Li2BaO2 (I4/mcm) by r2SCAN → E<sub>compound</sub> − E<sub>competing</sub> phases 81 meV atom⁻¹
PrMg<sub>4</sub>Zr (P4/nmm) by r2SCAN (remark: 4f moments left out) → net magnetization 0.00 μ_B/atom
Ba3PN (P63/mmc), (10-10) surface by r2SCAN+rVV10 → ionization potential 2.80 eV
Ge:As (30 nm, 5×10¹⁹ cm⁻³) on Ge:In (1×10¹⁷ cm⁻³) after 700 °C/0.004 s annealing by VASP (LDA) → electrically active impurity concentration at the surface 3.37 10¹⁹ cm⁻³
AlHO (P2<sub>1</sub>3) by HSE06 → calculated band gap E<sub>g</sub> 6.78 eV
Hg(HF)(AsF<sub>6</sub>)<sub>2</sub> (P2<sub>1</sub>/c), Se at the As position (Se<sub>As</sub>) by the study of a defect in HSE06 (on r2SCAN's structures) → defect acceptor ionization energy E<sub>A</sub> − E<sub>V</sub> calculated with HSE06 3.85 eV, HSE06 energy separation between the deepest defect level and the nearest band edge 1.83 eV, HSE06 donor transition level of the dopant below the conduction-band minimum 1.83 eV
BaHf(BO<sub>3</sub>)<sub>2</sub> (R-3) by r2SCAN with spin-orbit coupling, ΔSCF scaled to measurement → Bi³⁺ A-band absorption energy 3.52 eV
La3Cr2N6 (I4/mmm), no spin by r2SCAN → density 6.82 g/cm3, E<sub>coh</sub> per atom 5.47 eV per atom, electronic density of states at the Fermi level N(E<sub>F</sub>) 0.618 per eV per atom